Calculated properties

According to optB88-vdW//rev-vdW-DF2, the reaction Al(dmap)Cl* → Al(dmap)* + Cl* on Al-terminated NiAl(100) (dmap: 1-dimethylamino-2-propoxide) (remark: the same calculation in rev-vdW-DF2 missed its lab check) has an activation barrier relative to the adsorbed reactant of 0.11 eV.